DFT results

A neutral Zn vacancy (next to 1 Se and 3 Te) in Zn2SeTe (R3m) (28-atom cell) was studied in DFT (PBEsol), where its mean outward shift of the defect site's first shell of neighbours equals -0.251 Å and its largest shift of a host atom equals 0.293 Å.

Within DFT (PBEsol), a neutral Hf vacancy in HfZrO4 (C2/m) (36-atom cell) is found to have a mean outward shift of the defect site's first shell of neighbours of 0.228 Å and a largest shift of a host atom of 0.421 Å.

A neutral Ga vacancy in GaAl2P2Sb (P3m1) (24-atom cell) was studied in DFT (PBEsol), where its mean outward shift of the defect site's first shell of neighbours equals -0.156 Å and its largest shift of a host atom equals 0.181 Å.

Within PBE+D3(BJ), Vac_Bi^0 (site 1 of 2) in ordered Bi2S1.5Te1.5 (P-1) (30-site supercell) is found to have a mean outward shift of the defect site's first shell of neighbours of 0.019 Å and a largest shift of a host atom of 0.389 Å.

Within DFT (PBE), Vac_P^0 in LaZnPO (Pmmn) (32-atom supercell, +0.5% in-plane biaxial strain, (100)-oriented in the ordered crystal's frame) is found to have a mean outward shift of the defect site's first shell of neighbours of -0.171 Å and a largest shift of a host atom of 0.261 Å.

Vac_Al^0 in MgInAlO4 (Imma) (28-site supercell) was studied in DFT (PBEsol), where its mean outward shift of the defect site's first shell of neighbours equals 0.314 Å and its largest shift of a host atom equals 0.363 Å.

Within DFT (PBE), a neutral In vacancy (next to 5 Au and 8 In) in AuIn2 (P4/nmm) (24-atom cell) is found to have a mean outward shift of the defect site's first shell of neighbours of -0.125 Å and a largest shift of a host atom of 0.350 Å.

A neutral Se-on-Sb antisite in Na3SbSe3 (P213) (28-atom cell) was studied in DFT (PBE), where its mean outward shift of the defect site's first shell of neighbours equals 0.114 Å and its largest shift of a host atom equals 0.176 Å.

Within DFT (PBE), Vac_Hf^0 in KLiHfN2 (Pmm2) (30-site supercell) is found to have a mean outward shift of the defect site's first shell of neighbours of 0.398 Å and a largest shift of a host atom of 0.849 Å.

Within DFT (PBE), Vac_S^0 in Li2CuS2 (P-4m2) (30-atom supercell, -1.5% in-plane biaxial strain, (001)-oriented in the ordered crystal's frame) is found to have a mean outward shift of the defect site's first shell of neighbours of 0.363 Å and a largest shift of a host atom of 0.555 Å.

A neutral P-on-Ga antisite in GaBP2 (R3m) (28-atom cell) was studied in r2SCAN meta-GGA, where its mean outward shift of the defect site's first shell of neighbours equals 0.036 Å and its largest shift of a host atom equals 0.230 Å.

Within rVV10, Vac_Te^0 in ordered WSe1.5Te0.5 (P-3m1) (36-site supercell) is found to have a mean outward shift of the defect site's first shell of neighbours of -0.162 Å and a largest shift of a host atom of 0.183 Å.

Within DFT (PBEsol), Vac_Al^0 in LiAl (I41/amd) (32-atom supercell at -0.75% (001) epitaxial strain) is found to have a mean outward shift of the defect site's first shell of neighbours of -0.204 Å and a largest shift of a host atom of 0.389 Å.

Ni_Co^0 (site 3 of 3) in Co3NiB2 (Cmmm) (36-site supercell) was studied in DFT (PBEsol), where its mean outward shift of the defect site's first shell of neighbours equals 0.001 Å and its largest shift of a host atom equals 0.038 Å.

Vac_Cu^0 in Sr2CuO2Br2 (I4/mmm) (35-site supercell) was studied in PBE+D3(BJ), where its mean outward shift of the defect site's first shell of neighbours equals 0.191 Å and its largest shift of a host atom equals 0.192 Å.

Within DFT (PBE), Vac_Zn^0 (site 1 of 2) in ordered ZnGe0.5Si0.5N2 (Pc) (32-site supercell) is found to have a mean outward shift of the defect site's first shell of neighbours of 0.162 Å and a largest shift of a host atom of 0.189 Å.